| compound | symmetry | system | method | remark | result |
|---|---|---|---|---|---|
| trigonal V2NiCoSb4 | No. 164 | (0001)-plane biaxial strain: +0.75% | GGA-PBEsol | - | density of states within about 0.2 eV of the Fermi energy 0.785 states/eV per atom; strain energy 0.951 meV atom⁻¹; average in-plane stress (tensile positive) 1.088 GPa |
| rhombohedral AuAlF6 | No. 148 | - | r2SCAN meta-GGA | doubtful: a missing or small moment may come from starting with too little spin, or none | density of states within about 0.2 eV of the Fermi energy 1.281 states/eV per atom |